First-principles data

With r2SCAN (VASP), we obtain for He_i at the (0001) quadruple Shockley-type stacking fault (4,4) in CSi (#186) (4H polytype, Zhdanov numbers counted towards the Si face, charge 0) a net Bader charge of He on the most stable site near the fault center of -0.1 e and a d_min(He-Si) at the lowest-energy site near mid-fault of 2.010 angstrom.